DFT results

1. IrLaAs (I41md): DFT-PBEsol modulus of rigidity 35 GPa, elastic modulus 97 GPa
2. Ga2Ta3Hf (Fmm2): DFT-r2SCAN E_f -0.4 eV atom⁻¹
3. TiAl3-type Ga3Ta, (101) slab: DFT-r2SCAN γ_surf 1.4 J/m2
4. In4ZnHo5 (P4/mmm): DFT-r2SCAN (remark: 4f moments left out; the magnetic order is undecided) magnetization M 0.0 μB/atom